Relaxed structures from a DFT study of interstitial B near the interface of HfO2/SiO2 on Si(001) (model 2)

They can include metastable forms and reference structures, such as a clean host or a free molecule. Learned potentials proposed many of the starting structures, and made any amorphous part.

A periodic cell (BH4Hf33O130Si122, charge +1), relaxed in r2SCAN:
290
Lattice="10.8885 0 0 0 10.8885 0 -0.2638 -0.329 39.0348" pbc="T T T"
O 7.936 8.011 0.212
O 2.632 2.595 0.338
O 2.734 8.052 0.254
Si 7.325 1.639 0.632
Si 1.631 6.891 0.614
Si 9.012 9.2 0.566
Si 1.547 1.44 0.739
Si 8.943 3.453 0.721
Si 6.821 6.929 0.74
Si 3.823 9.19 0.744
Si 3.71 3.725 0.812
Si 10.759 8.037 1.741
Si 5.437 2.536 1.85
Si 8.004 5.252 1.92
Si 10.744 2.549 1.962
Si 2.647 10.737 2.033
Si 8.072 10.781 2.043
Si 2.593 5.319 2.093
Si 5.341 8.068 2.123
Si 9.442 6.652 3.208
Si 4.067 1.216 3.311
Si 6.668 3.927 3.327
Si 1.2 9.351 3.268
Si 9.496 1.165 3.396
Si 1.177 3.951 3.358
Si 3.999 6.642 3.422
Si 6.684 9.465 3.42
Si 2.639 2.583 4.64
Si 8.093 8.018 4.638
Si 8.073 2.567 4.668
Si 5.343 5.261 4.739
Si 10.736 5.327 4.691
Si 2.579 8.023 4.674
Si 10.819 10.689 4.731
Si 5.324 10.779 4.776
Si 1.304 1.201 6.027
Si 9.403 3.939 6.048
Si 1.242 6.66 6.046
Si 6.728 6.655 6.027
Si 6.721 1.241 6.077
Si 3.964 3.92 6.076
Si 3.941 9.375 6.06
Si 9.428 9.35 6.067
Si 5.358 2.585 7.434
Si 10.805 2.565 7.368
Si 2.603 5.304 7.41
Si 8.057 5.299 7.413
Si 5.334 8.001 7.382
Si 10.79 8.001 7.427
Si 2.615 10.739 7.431
Si 8.062 10.734 7.411
Si 9.439 1.216 8.749
Si 4 1.202 8.762
Si 1.253 3.928 8.757
Si 6.711 3.957 8.801
Si 9.422 6.641 8.773
Si 3.974 6.658 8.779
Si 1.251 9.37 8.788
Si 6.696 9.353 8.752
Si 2.643 2.577 10.092
Si 8.119 2.603 10.133
Si 10.765 5.271 10.122
Si 8.06 7.999 10.123
Si 5.345 10.714 10.105
Si 10.741 10.707 10.121
Si 5.333 5.306 10.152
Si 2.623 8.025 10.161
Si 1.251 1.2 11.38
Si 6.746 1.188 11.401
Si 3.994 3.913 11.495
Si 1.214 6.637 11.47
Si 6.716 6.655 11.511
Si 9.383 9.35 11.522
Si 4.005 9.392 11.522
Si 9.457 3.957 11.574
Si 2.571 -0.101 12.781
Si 0.006 2.534 12.823
Si 5.424 2.511 12.774
Si 2.585 5.286 12.803
Si 8.031 5.307 12.94
Si 10.728 7.958 12.876
Si 5.41 8.052 12.882
Si 8.021 10.755 12.851
Si 9.48 1.193 14.128
Si 3.953 1.268 14.112
Si 3.995 6.639 14.102
Si 1.245 9.374 14.117
Si 1.353 3.866 14.25
Si 6.706 3.826 14.255
Si 6.654 9.496 14.338
Si 9.331 6.701 14.375
Si 4.942 4.914 15.338
Si 3.373 3.134 15.447
Si 10.514 4.934 15.399
Si 2.804 8.182 15.374
Si 8.356 2.665 15.547
Si 10.635 10.553 15.461
Si 4.864 10.554 15.557
Si 8.271 8.473 15.708
O 9.4 3.862 15.932
O 3.86 9.308 15.931
O 9.513 9.487 16.05
H 0.394 0.303 16.641
O 2.101 7.455 16.657
O 0.409 5.342 16.753
H 5.241 5.266 16.758
O 8.026 1.883 16.948
O 5.048 0.407 17.015
O 3.785 2.729 17.023
O 7.558 8.314 17.204
Si 1.175 6.486 17.526
Si 4.639 1.695 17.922
O 0.02 7.397 18.202
Si 7.59 1.453 18.445
O 7.56 10.704 18.542
O 6.073 2.066 18.636
O 2.098 5.644 18.573
Si 7.574 9.092 18.627
O 3.883 7.44 19.124
O 3.579 1.492 19.172
O 4.188 9.963 19.446
O 6.337 8.512 19.543
O 8.88 8.589 19.471
O 8.642 2.028 19.553
Si 10.349 7.908 19.606
Si 3.057 6.185 19.731
Si 4.766 8.539 19.911
Si 3.641 0.335 20.26
O 4.157 5.151 20.27
O 0.575 8.775 20.331
O 10.485 3.784 20.59
O 9.985 6.586 20.554
Si 9.653 2.377 20.794
O 6.772 5.792 20.76
O 2.234 -0.135 20.977
O 10.732 1.127 20.985
O 2.023 6.567 20.958
Si 5.412 5.103 21.283
O 4.573 0.702 21.519
O 4.271 8.365 21.473
O 5.579 3.554 21.678
Hf 8.26 6.714 21.653
Hf 1.963 8.516 21.742
O 6.994 10.485 21.741
Hf 0.252 5.247 21.806
Si 1.011 0.537 21.923
O 8.8 2.426 22.19
O 9.118 8.649 22.247
Si 5.699 0.237 22.532
O 6.833 7.96 22.64
Si 7.711 9.361 22.676
O 0.675 10.02 22.716
O 9.175 5.445 22.78
O 5.085 5.748 22.806
O 1.647 1.595 22.922
O 0.571 7.359 23.01
O 0.005 3.762 23.104
O 2.071 5.02 23.154
O 6.098 1.504 23.481
Hf 5.405 3.54 23.61
Hf 4.93 7.719 23.617
O 2.926 8.199 23.562
O 5.407 9.998 23.702
Hf 9.121 3.335 23.904
Hf 10.365 8.86 24.026
Hf 1.638 3.191 24.124
O 8.143 10.043 24.086
O 3.703 2.77 24.321
O 7.203 3.989 24.279
Hf 1.971 6.555 24.481
O 8.957 7.717 25.002
Hf 6.697 0.365 25.224
O -0.107 2.413 25.219
O 3.834 6.529 25.188
O 8.279 1.858 25.27
O 6.164 7.49 25.291
O 0.659 5.237 25.385
O 0.079 10.255 25.413
O 0.668 7.834 25.664
O 5.231 4.323 25.88
O 9.114 4.466 25.931
O 2.072 3.347 26.146
Hf 9.968 6.327 26.129
O 5.853 1.898 26.202
Hf 9.823 0.829 26.273
Hf 3.926 2.663 26.423
Hf 7.188 3.557 26.375
O 5.732 9.981 26.438
Hf 7.504 8.544 26.463
O 8.225 10.48 26.559
Hf 5.189 6.248 26.734
Hf 0.254 3.702 27.022
Hf 1.202 9.403 27.107
O 3.311 0.87 27.186
O 3.087 8.742 27.303
O 6.892 5.204 27.52
O 8.992 7.563 27.504
O 9.764 2.304 27.692
O 0.073 0.017 27.883
O -0.156 5.554 27.887
O 6.278 7.72 27.861
Hf 4.532 10.072 28.119
O 3.833 6.118 28.225
O 7.312 2.77 28.302
O 3.857 3.373 28.334
O 1.151 2.675 28.518
O 0.797 8.068 28.548
O 6.502 10.041 29.068
Hf 2.854 1.685 29.161
O 4.706 0.855 29.299
Hf 9.967 7.113 29.284
Hf 2.758 7.611 29.25
O 2.449 10.29 29.257
Hf 10.525 1.355 29.425
Hf 6.669 1.209 29.502
Hf 7.199 4.493 29.464
O 8.661 0.686 29.693
O 4.453 8.567 29.652
O 8.896 5.435 29.772
Hf 6.39 8.064 29.91
Hf 4.105 4.653 29.957
O 5.906 5.95 29.961
O 8.54 8.342 30.128
O 5.706 3.161 30.22
O 1.413 1.249 30.522
O 2.693 5.936 30.479
O 10.577 10.314 30.787
O 2.959 3.122 30.85
O 10.473 2.851 31.031
O -0.093 6.457 30.988
O 2.011 8.238 31.131
Hf 1.712 10.206 31.203
Hf 8.608 10.191 31.228
O 7.865 3.814 31.412
O 6.953 1.121 31.468
Hf 9.77 4.738 31.559
O 6.757 9.232 31.664
O 3.501 -0.15 31.99
Hf 1.371 2.689 32.028
O 4.954 4.639 32.107
Hf 6.26 2.891 32.164
Hf 1.61 6.53 32.258
O 5.54 7.291 32.447
O 0.853 4.579 32.455
O 1.093 0.696 32.912
Si 4.818 5.945 33.082
Si 6.218 8.642 33.082
O 9.033 5.386 33.248
O 8.863 10.323 33.204
O 3.278 6.268 33.317
Si 4.208 0.022 33.413
O 5.039 1.48 33.396
O 0.574 7.509 33.607
O 5.16 9.658 33.758
O 7.432 8.391 34.121
O 6.256 3.167 34.301
Si 1.622 0.869 34.437
O 1.643 2.572 34.373
O 5.713 5.708 34.401
O 3.063 0.175 34.559
Si 8.555 9.519 34.587
B 5.375 2.025 34.717
Si 9.284 5.089 34.805
O 10.27 3.789 34.897
Si 0.011 7.598 35.109
O 9.916 8.878 35.197
Si 6.361 4.526 35.271
Si 0.854 3.548 35.514
O 9.977 6.329 35.536
O 0.689 0.395 35.64
O 7.911 4.747 35.576
O 1.651 4.904 35.752
O 7.897 10.373 35.803
O 1.291 7.525 36.12
O 5.512 4.388 36.593
O 0.72 2.664 36.849
Si 1.915 6.165 36.772
O 3.531 6.232 36.928
Si 0.187 1.134 37.014
O 9.476 1.099 37.077
Si 8.315 -0.022 37.296
Si 4.644 5.272 37.629
O 7.09 0.67 38.113
O 1.136 5.864 38.168
O 8.974 9.649 38.163
O 0.813 0.466 38.33
H 9.062 3.516 38.371
O 3.879 4.171 38.492
O 5.695 6.156 38.458
H 4.194 9.444 38.567

A periodic cell (BH4Hf33O130Si122, charge +2, net moment 1 μB), relaxed in r2SCAN:
290
Lattice="10.8885 0 0 0 10.8885 0 -0.2638 -0.329 39.0348" pbc="T T T"
O 7.934 8.012 0.196
O 2.731 8.055 0.243
O 2.632 2.584 0.336
Si 7.32 1.651 0.631
Si 1.622 6.903 0.619
Si 9.005 9.203 0.562
Si 8.945 3.457 0.724
Si 6.832 6.927 0.748
Si 3.82 9.191 0.746
Si 1.546 1.435 0.759
Si 3.699 3.719 0.828
Si 10.753 8.044 1.743
Si 5.433 2.538 1.858
Si 8.009 5.252 1.928
Si 10.741 2.547 1.967
Si 2.647 10.732 2.042
Si 8.063 10.783 2.034
Si 2.582 5.323 2.092
Si 5.338 8.063 2.117
Si 9.443 6.654 3.213
Si 4.066 1.213 3.317
Si 6.668 3.927 3.33
Si 1.196 9.349 3.273
Si 9.489 1.161 3.394
Si 1.173 3.95 3.361
Si 3.996 6.639 3.42
Si 6.681 9.462 3.415
Si 2.636 2.581 4.641
Si 8.089 8.017 4.637
Si 8.069 2.562 4.669
Si 5.338 5.258 4.739
Si 10.734 5.326 4.694
Si 2.577 8.017 4.674
Si 10.812 10.686 4.731
Si 5.323 10.773 4.776
Si 1.299 1.198 6.025
Si 9.399 3.934 6.046
Si 1.241 6.655 6.047
Si 6.724 6.653 6.024
Si 6.718 1.235 6.077
Si 3.961 3.916 6.076
Si 9.424 9.346 6.067
Si 3.938 9.37 6.058
Si 5.354 2.579 7.431
Si 10.801 2.56 7.366
Si 2.6 5.297 7.41
Si 8.051 5.293 7.409
Si 5.329 7.995 7.38
Si 10.786 7.995 7.425
Si 2.61 10.733 7.427
Si 8.058 10.728 7.41
Si 9.436 1.21 8.746
Si 6.692 9.345 8.748
Si 3.995 1.195 8.757
Si 1.249 3.92 8.754
Si 6.707 3.95 8.797
Si 9.419 6.633 8.768
Si 3.97 6.652 8.775
Si 1.247 9.364 8.785
Si 2.638 2.568 10.087
Si 8.115 2.595 10.129
Si 5.327 5.297 10.146
Si 10.76 5.262 10.118
Si 8.057 7.989 10.116
Si 5.34 10.706 10.1
Si 10.737 10.699 10.117
Si 2.618 8.017 10.156
Si 1.247 1.192 11.377
Si 6.742 1.178 11.395
Si 3.989 3.903 11.489
Si 1.209 6.628 11.464
Si 6.713 6.645 11.501
Si 9.38 9.339 11.515
Si 4 9.384 11.516
Si 9.453 3.947 11.569
Si 0.002 2.525 12.819
Si 5.418 2.5 12.765
Si 2.579 5.274 12.796
Si 8.017 10.742 12.843
Si 2.564 10.776 12.777
Si 8.023 5.294 12.931
Si 10.723 7.947 12.868
Si 5.409 8.042 12.87
Si 9.476 1.177 14.12
Si 3.948 1.257 14.104
Si 3.996 6.627 14.085
Si 1.239 9.361 14.113
Si 6.699 3.812 14.247
Si 1.347 3.858 14.248
Si 6.652 9.482 14.329
Si 9.322 6.687 14.361
Si 4.939 4.906 15.328
Si 3.371 3.126 15.435
Si 10.496 4.919 15.387
Si 2.806 8.168 15.356
Si 8.347 2.645 15.534
Si 4.862 10.539 15.542
Si 10.629 10.539 15.458
Si 8.269 8.456 15.697
O 9.389 3.842 15.926
O 3.858 9.294 15.925
O 9.505 9.474 16.05
H 0.385 0.289 16.64
O 2.116 7.424 16.639
H 5.236 5.258 16.749
O 0.367 5.342 16.752
O 8.018 1.858 16.939
O 5.055 0.388 17.005
O 3.792 2.72 17.012
O 7.564 8.287 17.203
Si 1.165 6.477 17.499
Si 4.639 1.677 17.902
O 0.03 7.424 18.171
Si 7.584 1.426 18.43
O 7.572 10.675 18.549
O 6.069 2.036 18.636
O 2.066 5.621 18.559
Si 7.567 9.065 18.619
O 3.57 1.465 19.146
O 3.892 7.383 19.105
O 4.146 9.918 19.416
O 8.635 2 19.546
O 6.324 8.501 19.543
O 8.845 8.518 19.502
Si 10.351 7.892 19.581
Si 3.045 6.14 19.705
Si 4.749 8.506 19.881
Si 3.636 0.308 20.227
O 4.127 5.091 20.256
O 0.554 8.766 20.332
O 10.006 6.556 20.515
O 10.493 3.726 20.597
O 6.739 5.771 20.714
Si 9.65 2.323 20.779
O 2.02 6.542 20.939
O 2.24 -0.158 20.974
O 10.723 1.071 20.971
Si 5.394 5.066 21.251
O 4.248 8.338 21.447
O 4.588 0.677 21.471
Hf 8.237 6.72 21.552
O 5.589 3.525 21.67
Hf 1.977 8.487 21.7
Hf 0.226 5.218 21.773
O 7.009 10.491 21.809
Si 1.01 0.502 21.909
O 8.805 2.367 22.186
O 9.091 8.664 22.284
Si 5.664 0.218 22.535
O 6.799 7.919 22.588
O 9.12 5.435 22.688
Si 7.657 9.315 22.722
O 0.69 9.984 22.713
O 5.062 5.712 22.782
O 1.616 1.578 22.913
O 0.565 7.304 22.984
O -0.035 3.79 23.14
O 2.072 4.972 23.132
O 6.027 1.483 23.509
O 2.901 8.157 23.535
Hf 5.379 3.563 23.596
Hf 4.908 7.712 23.581
O 5.324 9.959 23.669
Hf 9.082 3.296 23.882
Hf 10.389 8.79 23.968
Hf 1.607 3.163 24.117
O 7.974 9.896 24.213
O 3.685 2.8 24.334
O 7.181 3.97 24.287
Hf 1.979 6.502 24.444
O 8.972 7.636 24.941
Hf 6.626 0.369 25.246
O -0.141 2.375 25.215
O 3.829 6.525 25.188
O 6.159 7.488 25.248
O 8.245 1.83 25.265
O 0.667 5.203 25.38
O -0.001 10.201 25.39
O 0.677 7.789 25.636
O 5.234 4.342 25.899
O 9.112 4.424 25.937
O 2.029 3.298 26.149
Hf 9.971 6.283 26.092
Hf 9.789 0.799 26.268
O 5.83 1.91 26.254
Hf 7.565 8.553 26.348
Hf 3.91 2.71 26.432
Hf 7.178 3.538 26.38
O 5.673 9.978 26.426
O 8.179 10.5 26.61
Hf 5.218 6.28 26.706
Hf 0.223 3.663 27.011
Hf 1.13 9.336 27.041
O 3.308 0.929 27.214
O 3.034 8.838 27.312
O 9.074 7.613 27.441
O 6.915 5.217 27.506
O 9.745 2.249 27.712
O 6.379 7.738 27.805
O 0.062 -0.026 27.881
O -0.159 5.533 27.87
Hf 4.507 10.167 28.108
O 3.861 6.188 28.221
O 7.326 2.788 28.339
O 3.808 3.451 28.337
O 1.12 2.67 28.535
O 0.827 8.057 28.56
O 6.5 10.109 29.052
Hf 2.854 1.745 29.189
Hf 10.002 7.075 29.227
Hf 2.782 7.663 29.247
O 4.73 0.961 29.279
O 2.544 10.391 29.349
Hf 10.541 1.329 29.429
Hf 7.206 4.552 29.434
Hf 6.676 1.229 29.552
O 4.486 8.617 29.598
O 8.936 5.414 29.766
Hf 6.428 8.135 29.82
O 8.673 0.712 29.914
Hf 4.103 4.731 29.932
O 5.925 6.021 29.952
O 8.58 8.32 30.076
O 5.691 3.29 30.207
O 2.682 5.988 30.477
O 1.403 1.292 30.555
O -0.205 10.244 30.758
O 2.964 3.176 30.871
O 10.477 2.893 31.05
O -0.09 6.508 30.993
O 2.091 8.29 31.158
Hf 8.766 10.067 31.238
Hf 1.805 10.255 31.232
O 7.858 3.884 31.445
O 6.718 1.245 31.521
Hf 9.794 4.78 31.574
O 6.824 9.241 31.65
O 3.585 -0.03 32.038
Hf 1.37 2.735 32.041
Hf 6.251 3.042 32.125
O 4.92 4.724 32.142
Hf 1.612 6.589 32.263
O 0.861 4.631 32.473
O 5.506 7.364 32.499
O 1.145 0.715 32.936
Si 4.792 6.026 33.121
Si 6.266 8.685 33.074
O 8.927 10.323 33.207
O 9.034 5.404 33.273
O 3.252 6.327 33.372
Si 4.243 0.049 33.475
O 5.085 1.515 33.604
O 0.577 7.597 33.598
O 5.242 9.727 33.788
O 7.474 8.415 34.118
O 1.658 2.604 34.399
O 6.32 3.232 34.394
O 5.721 5.759 34.419
Si 1.64 0.903 34.465
O 3.11 0.244 34.627
Si 8.59 9.544 34.602
B 5.575 2.114 34.718
Si 9.315 5.14 34.829
O 10.268 3.818 34.935
Si 0.051 7.654 35.117
O 9.939 8.92 35.244
Si 6.396 4.648 35.338
Si 0.856 3.575 35.547
O 10.031 6.375 35.535
O 7.937 4.859 35.636
O 0.707 0.413 35.656
O 1.666 4.925 35.763
O 7.896 10.425 35.783
O 1.342 7.56 36.107
O 5.477 4.37 36.586
Si 1.927 6.193 36.785
O 0.733 2.675 36.868
O 3.545 6.24 36.945
Si 0.194 1.145 37.036
O 9.482 1.114 37.07
Si 8.318 -0.003 37.3
Si 4.633 5.269 37.662
O 7.081 0.704 38.084
O 8.957 9.656 38.15
O 1.124 5.888 38.159
O 0.812 0.463 38.34
H 9.06 3.517 38.37
O 3.868 4.149 38.487
O 5.726 6.125 38.45
H 4.188 9.446 38.566

A periodic cell (BH4Hf33O130Si122, charge +3), relaxed in r2SCAN:
290
Lattice="10.8885 0 0 0 10.8885 0 -0.2638 -0.329 39.0348" pbc="T T T"
O 7.932 8.02 0.219
O 2.634 2.597 0.348
O 2.731 8.066 0.259
Si 9.008 9.211 0.547
Si 7.328 1.652 0.607
Si 1.63 6.902 0.595
Si 1.545 1.441 0.729
Si 8.948 3.468 0.701
Si 6.818 6.935 0.731
Si 3.824 9.203 0.728
Si 3.705 3.734 0.807
Si 10.757 8.047 1.739
Si 5.441 2.54 1.849
Si 8.007 5.258 1.916
Si 10.741 2.56 1.955
Si 2.648 10.743 2.032
Si 8.069 10.794 2.034
Si 2.587 5.333 2.091
Si 5.335 8.078 2.119
Si 9.441 6.661 3.196
Si 4.067 1.223 3.3
Si 6.667 3.937 3.317
Si 1.175 3.959 3.345
Si 1.196 9.361 3.257
Si 9.49 1.177 3.383
Si 3.994 6.653 3.412
Si 6.685 9.473 3.404
Si 2.637 2.59 4.639
Si 8.092 8.024 4.637
Si 8.068 2.577 4.67
Si 5.341 5.269 4.736
Si 10.734 5.336 4.69
Si 2.574 8.034 4.676
Si 10.814 10.699 4.727
Si 5.325 10.787 4.774
Si 1.299 1.209 6.018
Si 9.401 3.949 6.039
Si 1.238 6.668 6.039
Si 6.723 6.664 6.018
Si 3.94 9.385 6.05
Si 6.717 1.249 6.071
Si 3.962 3.93 6.067
Si 9.426 9.359 6.057
Si 5.352 2.594 7.437
Si 10.801 2.574 7.371
Si 2.601 5.311 7.413
Si 8.053 5.308 7.415
Si 5.331 8.01 7.385
Si 10.783 8.009 7.431
Si 2.61 10.748 7.431
Si 8.061 10.741 7.414
Si 9.435 1.225 8.744
Si 6.693 9.361 8.747
Si 3.994 1.21 8.756
Si 1.248 3.937 8.752
Si 6.709 3.964 8.794
Si 9.416 6.649 8.771
Si 3.971 6.667 8.773
Si 1.249 9.376 8.781
Si 2.639 2.586 10.098
Si 8.114 2.608 10.14
Si 10.761 5.278 10.13
Si 8.052 8.007 10.134
Si 5.34 10.723 10.111
Si 10.74 10.715 10.126
Si 5.332 5.316 10.155
Si 2.617 8.03 10.166
Si 1.248 1.21 11.378
Si 6.739 1.196 11.402
Si 3.992 3.924 11.49
Si 1.208 6.646 11.471
Si 6.708 6.662 11.514
Si 3.999 9.398 11.518
Si 9.379 9.361 11.52
Si 9.449 3.963 11.572
Si 2.566 -0.093 12.792
Si -0.001 2.536 12.833
Si 5.419 2.523 12.785
Si 2.582 5.293 12.809
Si 10.722 7.967 12.885
Si 5.399 8.06 12.895
Si 8.014 10.763 12.862
Si 8.027 5.315 12.951
Si 9.475 1.196 14.133
Si 3.949 1.274 14.111
Si 3.987 6.643 14.11
Si 1.238 9.384 14.118
Si 1.359 3.861 14.243
Si 6.703 3.836 14.261
Si 6.649 9.5 14.337
Si 9.327 6.708 14.375
Si 4.945 4.928 15.354
Si 10.516 4.933 15.401
Si 2.788 8.185 15.392
Si 3.379 3.141 15.465
Si 10.632 10.56 15.478
Si 8.35 2.665 15.564
Si 4.856 10.56 15.573
Si 8.265 8.477 15.726
O 9.4 3.863 15.919
O 3.853 9.312 15.921
O 9.509 9.491 16.041
H 0.39 0.312 16.655
O 0.435 5.334 16.732
O 2.069 7.475 16.662
H 5.249 5.284 16.769
O 8.014 1.881 16.95
O 5.033 0.422 17.012
O 3.782 2.736 17.027
O 7.546 8.316 17.202
Si 1.168 6.48 17.541
Si 4.63 1.701 17.942
O -0.012 7.355 18.207
Si 7.582 1.449 18.457
O 7.533 10.701 18.525
O 6.067 2.072 18.635
O 2.113 5.638 18.557
Si 7.564 9.09 18.637
O 3.862 7.453 19.113
O 3.565 1.493 19.174
O 4.205 9.975 19.438
O 8.642 2.016 19.548
O 6.329 8.497 19.538
O 8.886 8.609 19.451
Si 10.332 7.894 19.615
Si 3.061 6.183 19.727
Si 4.757 8.54 19.907
O 4.177 5.16 20.249
Si 3.634 0.331 20.264
O 0.577 8.754 20.314
O 10.469 3.785 20.575
O 9.958 6.581 20.569
Si 9.65 2.374 20.796
O 6.787 5.776 20.768
O 2.019 6.549 20.948
O 2.227 -0.15 20.965
O 10.733 1.13 20.988
Si 5.417 5.098 21.279
O 4.563 0.705 21.52
O 4.258 8.364 21.465
O 5.571 3.546 21.669
Hf 8.255 6.686 21.699
Hf 1.958 8.503 21.735
O 6.98 10.476 21.735
Hf 0.252 5.228 21.808
Si 1.01 0.525 21.919
O 8.784 2.421 22.183
O 9.105 8.641 22.239
Si 5.687 0.229 22.531
O 6.821 7.95 22.639
Si 7.696 9.351 22.671
O 0.666 10.003 22.701
O 9.189 5.416 22.815
O 5.082 5.743 22.799
O 1.661 1.564 22.927
O 0.563 7.343 23
O 0.013 3.715 23.074
O 2.065 5.004 23.145
O 6.092 1.494 23.481
Hf 5.406 3.531 23.602
Hf 4.921 7.714 23.614
O 2.915 8.182 23.555
O 5.393 9.987 23.695
Hf 9.125 3.324 23.897
Hf 10.358 8.845 24.007
Hf 1.64 3.17 24.114
O 8.124 10.023 24.088
O 3.704 2.767 24.319
O 7.202 3.977 24.279
Hf 1.966 6.537 24.471
O 8.949 7.695 24.978
Hf 6.689 0.357 25.221
O -0.109 2.399 25.214
O 3.825 6.521 25.189
O 8.274 1.846 25.266
O 6.159 7.478 25.282
O 0.642 5.219 25.361
O 0.066 10.238 25.398
O 0.66 7.816 25.654
O 5.234 4.318 25.881
O 9.112 4.441 25.938
O 2.066 3.343 26.14
Hf 9.956 6.307 26.104
O 5.849 1.889 26.207
Hf 9.818 0.814 26.262
Hf 3.924 2.667 26.419
Hf 7.188 3.535 26.371
Hf 7.512 8.536 26.441
O 5.726 9.968 26.43
O 8.221 10.472 26.559
Hf 5.193 6.243 26.721
Hf 0.247 3.688 27.008
Hf 1.179 9.373 27.078
O 3.309 0.878 27.189
O 3.072 8.763 27.303
O 6.898 5.195 27.515
O 9.01 7.563 27.484
O 9.76 2.279 27.694
O 6.3 7.708 27.848
O 0.065 -0.009 27.881
O -0.149 5.548 27.868
Hf 4.527 10.092 28.105
O 3.841 6.129 28.227
O 7.318 2.76 28.315
O 3.844 3.387 28.329
O 1.144 2.668 28.513
O 0.811 8.058 28.552
O 6.511 10.049 29.055
Hf 2.854 1.694 29.159
Hf 2.768 7.62 29.247
O 4.715 0.877 29.284
Hf 9.988 7.078 29.251
O 2.485 10.313 29.286
Hf 10.531 1.346 29.412
Hf 7.205 4.505 29.441
Hf 6.67 1.197 29.515
O 4.464 8.579 29.634
O 8.669 0.689 29.796
O 8.923 5.399 29.763
Hf 4.102 4.673 29.937
Hf 6.398 8.073 29.881
O 5.915 5.962 29.961
O 8.554 8.307 30.108
O 5.7 3.204 30.209
O 1.403 1.254 30.523
O 2.689 5.944 30.482
O 10.627 10.247 30.778
O 2.963 3.129 30.851
O 10.476 2.866 31.026
O -0.092 6.466 30.991
O 2.05 8.247 31.145
Hf 8.685 10.109 31.215
Hf 1.752 10.211 31.2
O 7.857 3.841 31.444
O 6.831 1.165 31.486
Hf 9.783 4.748 31.565
O 6.783 9.225 31.66
O 3.535 -0.096 32.008
Hf 1.37 2.698 32.016
Hf 6.259 2.946 32.127
O 4.932 4.658 32.126
Hf 1.611 6.542 32.255
O 0.856 4.587 32.467
O 5.524 7.305 32.466
O 1.114 0.701 32.917
Si 4.8 5.966 33.094
Si 6.233 8.646 33.075
O 8.89 10.311 33.196
O 9.036 5.389 33.264
Si 4.217 0.014 33.437
O 3.263 6.282 33.35
O 5.07 1.471 33.51
O 0.568 7.533 33.602
O 5.183 9.666 33.773
O 7.441 8.394 34.126
Si 1.63 0.877 34.439
O 1.657 2.578 34.39
O 6.266 3.179 34.355
O 5.71 5.719 34.41
O 3.083 0.2 34.593
Si 8.567 9.52 34.577
B 5.472 2.052 34.713
Si 9.298 5.103 34.815
O 10.269 3.793 34.924
Si 0.017 7.614 35.105
O 9.915 8.887 35.223
Si 6.377 4.572 35.294
Si 0.859 3.551 35.519
O 10 6.338 35.548
O 0.692 0.398 35.641
O 7.923 4.78 35.604
O 1.665 4.904 35.758
O 7.9 10.4 35.783
O 1.303 7.541 36.115
O 5.504 4.381 36.599
Si 1.916 6.178 36.757
O 0.734 2.668 36.862
O 3.532 6.247 36.938
Si 0.193 1.141 37.007
O 9.48 1.113 37.088
Si 8.318 -0.009 37.274
Si 4.637 5.28 37.626
O 7.086 0.684 38.094
O 1.137 5.876 38.16
O 8.961 9.659 38.153
O 0.812 0.466 38.329
H 9.071 3.54 38.357
O 3.876 4.177 38.493
O 5.697 6.156 38.456
H 4.195 9.455 38.553
